Calculated properties

trigonal Al3Ga2InN6 (P3m1), Fe_Ga center (site 1 of 2), 1 of 6 replaced
functional: PBEsol
cell parameter a: 3.201 Å
length of lattice vector c: 15.64 Å
average bond length at the dopant site (4 nearest neighbors): 1.966 Å
relative change in volume per atom: 0.094 %

pyrite-type platinum diarsenide, Ir_Pt center, 1 of 8 replaced
functional: PBE
cell parameter a: 6.052 Å
average bond length at the dopant site (6 nearest neighbors): 2.489 Å
relative change in volume per atom: -0.304 %

SnMoS2Se2 (P3m1), Nb substituting for Sn, 1 in 4
functional: PBE+D3(BJ)
cell parameter a: 3.393 Å
length of lattice vector c: 12.38 Å
average bond length at the dopant site (6 nearest neighbors): 2.511 Å
relative change in volume per atom: -0.808 %

vanadium tetrafluoride (VF4), O_F center (1-fold site) in a sheet, x_O = 12.5%
functional: LDA
remark: doubtful
cell parameter a: 4.625 Å
lattice constant b: 5.504 Å
z_max − z_min of the atomic positions: 3.167 Å
average distance from the dopant site to its nearest neighbor: 1.582 Å

SnSi7 (Pmm2)
functional: PBE
cell parameter a: 3.962 Å
lattice constant b: 7.935 Å
length of lattice vector c: 5.617 Å

trigonal Bi3Sb3Se2Te4 (P3m1)
functional: PBE+D3(BJ)
cell parameter a: 4.294 Å
length of lattice vector c: 23.12 Å

monoclinic Ge7Si3 (Cm)
functional: PBE
cell parameter a: 6.950 Å
lattice constant b: 4.015 Å
length of lattice vector c: 16.50 Å

In4GaAs5 (R3m), Te substituting for As (site 3 of 5), 1 in 20
functional: PBEsol
cell parameter a: 4.282 Å
length of lattice vector c: 52.26 Å
average bond length at the dopant site (4 nearest neighbors): 2.810 Å
relative change in volume per atom: 1.875 %